strontium yttrium niobate in P21/c by r2SCAN+D3 → optical permittivity ε_opt 4.23
green phase Y211 by HSEsol → optical permittivity ε_opt 4.24